Simulation summary

crystal; symmetry; system; method; remark; ΔE vs. Fmm2 order [meV/atom]
Li2HgSiS2Se2; C2; -; PET-OMat-S (machine-learned potential); -; 1.129
SnAl2GeP4; #38; Amm2 ordered phase, 0% dissimilar pairs; HSE06 hybrid DFT; doubtful: it includes the strain energy of another functional's geometry; 3.309
In2Ga2Te3S; #8; -; DFT-LDA; doubtful: it includes the strain energy of another functional's geometry; -0.906
Ag2HgGeS2Te2; Aem2; -; r2SCAN meta-GGA; -; -4.126
Li2CdSiS2Se2; #7; -; MS2; doubtful: it includes the strain energy of another functional's geometry; -2.844
Ag2HgSiSe2Te2; #8; Cm ordered phase, 58% dissimilar pairs; r2SCAN meta-GGA; -; -1.162
Ag2SnSiTe4; #1; -; DFT (PBEsol); -; 39.50
Cu2HgSiSe2Te2; #5; -; PET-MAD-S 1.6 (machine-learned potential); -; 21.84
PbHg3S2Se2; #25; ordered variant in Amm2; DFT-LDA; doubtful: it includes the strain energy of another functional's geometry; 16.11
AgAuAl; #38; -; DFT-LDA; doubtful: it includes the strain energy of another functional's geometry; 6.354
Cu2HgGeSe2Te2; #1; -; DFT (PBEsol); -; -3.242
Ag2HgGeSe2Te2; #40; -; HSE06 hybrid DFT; doubtful: it includes the strain energy of another functional's geometry; 86.55
Cu2HgSnS2Se2; #1; -; r²SCAN0; doubtful: it includes the strain energy of another functional's geometry; 15.12
Cu2CdSnS2Se2; Amm2; -; r2SCAN meta-GGA; -; -0.558
ScMo2AlIn3; #65; Cmmm ordered phase, 50% dissimilar pairs; HSE06 hybrid DFT; doubtful: it includes the strain energy of another functional's geometry; -0.278
Cs2SnBrCl3I2; Amm2; -; PBE0-1/3; doubtful: it includes the strain energy of another functional's geometry; 5.104